Calculated properties

Compound & Symmetry & System & Functional & Remark & Result \\
\hline
TaIr & P4/mmm & +0.5% uniaxial strain along [100] & LDA & - & computed band gap 0.0 eV \\
VAg3Cu2 & P4/mmm, #123 & - & PBEsol & not the ground state; doubtful & lowest ω_opt(Γ) (< 0 if imaginary) 69.08 cm-1 \\
Sr2HfAlO6 & Fm-3m, #225 & - & HSE12+SOC & - & computed band gap 0.0 eV \\
Ta4CN & C2/m, #12 & - & PBEsol & - & N(E) within ~0.2 eV of EF 0.373 states/eV per atom; GH 143.9 GPa; Young's modulus (Voigt–Reuss–Hill average) 368.7 GPa; isotropically averaged Drude plasma energy 5.347 eV; orientation-averaged ρλ product 11.53 10⁻¹⁶ Ω m²; Poisson's ratio from the Hill-averaged bulk and shear moduli 0.281 \\
BaLaHf2O5 & P4/mmm & - & PBEsol & - & elastic tensor component C33 210.8 GPa; elastic tensor component C44 66.11 GPa; Poisson's ratio from the Hill-averaged bulk and shear moduli 0.261; polycrystalline longitudinal sound velocity 5.491 km/s; polycrystalline shear wave velocity 3.124 km/s; Debye characteristic temperature from elastic data 421.5 K \\
BaSrPdAg & Amm2, #38 & -1% (001) biaxial strain & PBEsol & without LO-TO splitting & maximum zone-center phonon frequency (no LO-TO splitting) 127 cm-1 \\
Sr5Mg & R32, #155 & - & HSE12 & doubtful: the average over energy may be far from the value at the Fermi level itself, and can even change the other way & N(E) within ~0.2 eV of EF 0.861 states/eV per atom \\
Ag3Au2Zn & P4/mmm, #123 & using the Mg3Au2Zn cell parameters & HSE06 & - & computed band gap 0.0 eV \\
Au3AsTe4 & I-42m & +2.25% biaxial strain in the (001) plane, other dimensions held & r2SCAN & - & average nearest-neighbor distance 2.746 Å; shortest center-to-vertex distance in the As coordination polyhedron 2.768 Å; maximum first-shell As–neighbour separation r_max 2.768 Å \\
Cs2RbRhF6 & R-3, #148 & - & PET-MAD-S 1.6 (machine-learned potential) & doubtful & V/N 20 Å3/atom \\
In2AlAsSb2 & I-4m2, #119 & - & PBEsol+D3 & - & ΔHf -0.1 eV/atom \\
Ta3Mn3Ir3Al2Tl & Imm2, #44 & - & rev-vdW-DF2 & doubtful: it includes the strain energy of another functional's geometry & ΔHf -0.4 eV/atom \\